| crystal | symmetry | functional | result |
|---|---|---|---|
| InAuBa2 | P2_1/m | r²SCAN | Ba 5d projected DOS at the Fermi level (states/eV per Ba atom) 0.37; Au 5d projected DOS at the Fermi level (states/eV per Au atom) 0.026; In 5s projected DOS at the Fermi level (states/eV per In atom) 0.020; In 5p projected DOS at the Fermi level (states/eV per In atom) 0.37 |
| Au4ZrSc3 | R-3m | r²SCAN | Sc 3d projected DOS at the Fermi level (states/eV per Sc atom) 1.05; Zr 4d projected DOS at the Fermi level (states/eV per Zr atom) 1.88; Au 5d projected DOS at the Fermi level (states/eV per Au atom) 0.12 |